compound & symmetry & method & result \\
\hline
YNb6Cl18 & R-3, no. 148 & r2SCAN+rVV10 & electron density of states mass 12 m_e; effective density of conduction states at 300 K 1e+21 per cm³; distance to the next conduction band of its spin 0.75 eV; hole density of states mass 9.6 m_e; effective density of valence states at 300 K 7.5e+20 per cm³ \\
K2NaNiF6 & I4/mmm, no. 139 & r2SCAN+U & electron density of states mass 4.7 m_e; effective density of conduction states at 300 K 2.6e+20 per cm³; hole density of states mass 6.1 m_e; effective density of valence states at 300 K 3.8e+20 per cm³ \\